Computed values

strontium thiogallate (Fddd)
functional: r2SCAN
calculated density: 3.55 g/cm^3
formation energy ΔEcp relative to the most competing phases: -51 meV atom⁻¹
E_coh per atom: 4.12 eV atom⁻¹

CaIn2 (P63/mmc)
functional: r2SCAN+rVV10
calculated density: 5.62 g/cm^3
formation energy ΔEcp relative to the most competing phases: -116 meV atom⁻¹
E_coh per atom: 3.10 eV atom⁻¹
density of states at the Fermi energy: 0.12 per eV per atom

Y2Co3Al9 (Cmcm)
functional: r2SCAN
calculated density: 4.57 g/cm^3
formation energy ΔEcp relative to the most competing phases: -5 meV atom⁻¹
E_coh per atom: 4.44 eV atom⁻¹
density of states at the Fermi energy: 0.41 per eV per atom

V6Ga2C4S (P3m1), no spin
functional: r2SCAN
calculated density: 6.05 g/cm^3
E_coh per atom: 5.75 eV atom⁻¹
density of states at the Fermi energy: 0.50 per eV per atom